{"formula": "PbSnCs2Se6", "sg": "P1", "xc": "HSEsol", "remark": "doubtful: it includes the strain energy of another functional's geometry", "energy of mixing from CsSnSe3 and CsPbSe3 in the P-1 structure [meV/atom]": 18.80}